Sn2CaSrTe4 (space group P2/m, No. 10) / r2SCAN+rVV10 / distance to the next valence band: 0.74 eV
Zn8LaCa3 (space group R3m, No. 160) / r²SCAN / absorption of a small sphere in water (400 to 700 nm): 21 μm²/μm³ / absorption of a small sphere in water (700 to 1350 nm): 2.9 μm²/μm³
RbNaIrBr6 (space group P312) / r2SCAN+rVV10 / mean electron effective mass: 7.40 m_e
PuRbCs2O5 (space group Immm, No. 71) / r2SCAN+U / field gradient Vzz (Cs): -15.4 ×10²¹ V/m² / field gradient's asymmetry (Cs): 0.01 / quadrupole coupling size (Cs): 1.27 MHz / highest NQR line (Cs): 0.273 MHz / field gradient Vzz (Rb): 7.93 ×10²¹ V/m² / field gradient's asymmetry (Rb): 0.24
PtGe2 (space group Pnnm, No. 58) / r²SCAN / colour CIELAB (L*): 72 / colour CIELAB (a*): 0.00 / colour CIELAB (b*): -6 / colour CIELAB (C*): 6
RbSnF3 (space group Pmmn) / r2SCAN+rVV10 / nearest neighbours (Sn–F): 2.03 Å / nearest neighbours (Rb–F): 2.76 Å
SnScAgS4 (space group Imma, No. 74) / r²SCAN / electron mass (along a): 0.20 m_e / electron mass (along c): 0.23 m_e / electron mass (along b): 0.32 m_e
Sn4Au3PdBa2 (space group P-4m2, No. 115) / r²SCAN / electrons per atom (filled shells, Sn 5s): 1.6 / band centre from the Fermi level (filled shells, Sn 5s): -7.30 eV / electrons per atom (filled shells, Sn 5p): 3.1 / band centre from the Fermi level (filled shells, Sn 5p): -2.80 eV
AuPd2Y3 (space group P4/mmm, No. 123) / r²SCAN / absorption of a small sphere in water (400 to 700 nm): 34 μm²/μm³ / absorption of a small sphere in water (700 to 1350 nm): 7.0 μm²/μm³
ScZn2AsO6 (space group C2/c, No. 15) / r²SCAN / electrons per atom (filled shells, Zn 3d): 9.9 / band centre from the valence band top (filled shells, Zn 3d): -4.16 eV / electrons per atom (filled shells, Sc 3d): 1.2 / band centre from the valence band top (filled shells, Sc 3d): -2.81 eV / electrons per atom (filled shells, As 4s): 0.6 / band centre from the valence band top (filled shells, As 4s): -9.33 eV
C12H8Cl4N2 (space group C2/c) / r2SCAN with spin–orbit coupling / valence spin splitting: 0.00 meV / valence spin splitting coefficient α: 0.00 eV Å / conduction spin splitting: 0.00 meV / conduction spin splitting coefficient α: 0.00 eV Å
BiBaO2I (space group Cmcm, No. 63) / HSE06 / calculated band gap: 4.00 eV